ωB97X-D3(BJ) predicts that gaseous Co(CO)2(NO)(PMe3)⁻ (doublet, anion of: dicarbonyl(nitrosyl)(trimethylphosphine)cobalt) has a lowest Hirshfeld spin population on one carbonyl ligand of 0.03, a highest Hirshfeld spin population on one carbonyl ligand of 0.15, a Hirshfeld spin population on the nitrosyl ligand of 1.41 and a Hirshfeld spin population on the trimethylphosphine ligand of 0.02.